First-principles data

| Formula | Space group | Case | Functional | Remark | Result |
|---|---|---|---|---|---|
| Ni2Co3RuSi4 | Pmm2 | - | GFN1-xTB (tight binding) | - | atomic volume 12.9 Å³/atom |
| SrPt2SiGe | I4mm, No. 107 | - | DFT (PBEsol) | - | calculated band gap Eg 0.00 eV |
| Cd8Ge | I4/mmm, No. 139 | - | hybrid DFT (HSE06) | - | atomic volume 22.0 Å³/atom |
| Co3PtNi4 | Cm, No. 8 | - | DFT (PBEsol) | - | net magnetic moment μ 1.00 μB per atom |
| MnRh2Al4 | P4/mmm | - | DFT (PBEsol) | - | S-wave velocity of the polycrystalline material 3.394 km/s; Debye temperature from elastic constants 465.7 K |
| Pu | Fm-3m, No. 225 | - | hybrid DFT (HSE06) | not the ground state | near-Fermi-level density of states (DOS, window half-width ≈ 0.2 eV) 2.168 states/eV per atom; spin polarisation in the vicinity of the Fermi level 74.19 %; largest on-site spin moment 5.190 Bohr magnetons |
| MgBi2Te4 | R-3m, No. 166 | - | r2SCAN+D3(BJ) | - | harmonic mean of the directional hole effective masses 0.345 mₑ; polycrystalline shear modulus in the Voigt-Reuss-Hill approximation 19.49 GPa; aggregate Young's modulus Y (VRH) 48.80 GPa; elastic stiffness constant C11 72.18 GPa; elastic stiffness constant C12 22.92 GPa |
| CrSnO2 | P6_3/mmc, No. 194 | up-up-down-down magnetic structure | DFT (r2SCAN) | - | net magnetic moment μ 0.00 μB per atom |
| Mn5CuGe2 | Amm2, No. 38 | - | hybrid DFT (HSE06) | - | near-Fermi-level density of states (DOS, window half-width ≈ 0.2 eV) 0.446 states/eV per atom; spin polarisation in the vicinity of the Fermi level -52.17 %; largest on-site spin moment 4.120 Bohr magnetons |
| Fe | Fm-3m | +3.6% shear strain between [001] and [110] | DFT (r2SCAN) | doubtful | shearing stress (τ) -0.029 GPa |
| Ag2WBr6 | R-3, No. 148 | -0.75% (0001) biaxial strain | r2SCAN+rVV10 | - | reflectivity at 589 nm 20.77 %; optical constant n at 589 nm 2.422; k (589 nm) 0.720; optical constant n at 193 nm 2.275; k (193 nm) 0.818 |
| Nb4Ga3Al | Pmm2, No. 25 | - | MS-B86bl | - | near-Fermi-level density of states (DOS, window half-width ≈ 0.2 eV) 0.269 states/eV per atom |
| NpPd2Si2 | I4/mmm | - | PBEsol+SOC | not the ground state | net magnetic moment μ 0.65 μB per atom |
| Zr3O | P6322 | - | SevenNet-0 (machine-learned potential) | - | heat of formation -1.38 eV atom⁻¹ |
| MgCl2 | - | nanosheet | GLLB-SC | - | harmonic mean of the directional hole effective masses 1.117 mₑ |
| Pb3Hg3S2Te4 | P4mm | - | DFT (r2SCAN) | - | reflectivity at 589 nm 55.37 %; optical constant n at 193 nm 1.128; k (193 nm) 1.485 |
| Hf2S | P63/mmc | +1.5% shear strain between [0001] and [11-20] | r2SCAN+SOC | - | near-Fermi-level density of states (DOS, window half-width ≈ 0.2 eV) 0.445 states/eV per atom |
| YScPt2 | P4/mmm | - | PET-OMAD-S (machine-learned potential) | - | elastic stiffness constant C44 44.55 GPa; VRH Poisson's ratio 0.353; polycrystalline P-wave velocity 3.916 km/s; S-wave velocity of the polycrystalline material 1.864 km/s; Debye temperature from elastic constants 234.5 K |
| MgV2P2O10 | C2/m, No. 12 | uniaxially strained by +1% along [010] | DFT (r2SCAN) | - | atomic volume 11.7 Å³/atom |
| CdAl4Sb4S | R3m, No. 160 | - | SevenNet-0 (machine-learned potential) | without LO-TO splitting | highest-frequency Γ mode without LO–TO splitting 404 cm^-1 |
| Mg3Be2Se2Te3 | Imm2, No. 44 | - | DFT (PBEsol) | - | polycrystalline shear modulus in the Voigt-Reuss-Hill approximation 17.25 GPa; aggregate Young's modulus Y (VRH) 46.31 GPa; VRH Poisson's ratio 0.343; polycrystalline P-wave velocity 4.213 km/s; S-wave velocity of the polycrystalline material 2.061 km/s |
| Ir4Pd5 | I4/mmm | - | MGGAC | - | calculated band gap Eg 0.00 eV |
| Ta3NbSi2 | Cmcm | - | PET-OMAD-S (machine-learned potential) | - | lowest ω_opt(Γ) (< 0 if imaginary) 42.38 cm^-1 |
| Cu4Ni2SiGeO10 | Cm, No. 8 | uniaxially strained by +0.75% along [001] | DFT (PBEsol) | doubtful: two programs disagree under PBEsol | net magnetic moment μ 0.23 μB per atom |
| BaZrTi2O7 | C2 | - | SevenNet-0 (machine-learned potential) | - | atomic volume 15.9 Å³/atom |
| Sr2Mo2CP2 | C2/m, No. 12 | +1% (100) biaxial strain | DFT (r2SCAN) | - | near-Fermi-level density of states (DOS, window half-width ≈ 0.2 eV) 0.658 states/eV per atom; strain energy per atom 1.339 meV atom⁻¹; average in-plane stress (σxx + σyy)/2 (tensile > 0) 1.138 GPa |
| Pd7Pb | Fm-3m, No. 225 | external pressure of 4 GPa | DFT (r2SCAN) | - | atomic volume 15.5 Å³/atom |
| Li5RhO4 | C2/m, No. 12 | - | MACE-MPA-0 (machine-learned potential) | - | incompressibility 78 GPa |
| Sr2AgSn | P2_1/m, No. 11 | - | DFT (PBEsol) | without LO-TO splitting | highest-frequency Γ mode without LO–TO splitting 139 cm^-1 |
| HMnOI | Pmc21 | -3% biaxial strain in the (010) plane, other dimensions held | hybrid DFT (HSE06) | - | calculated band gap Eg 2.24 eV |
| TiCo2Al2 | R3m, No. 160 | uniaxially strained by -3% along [0001] | DFT (PBEsol) | - | net magnetic moment μ 0.20 μB per atom |
| MnCo3Pt2Ni2 | P-4m2, No. 115 | external pressure of 12 GPa | hybrid DFT (HSE06) | - | atomic volume 12.2 Å³/atom |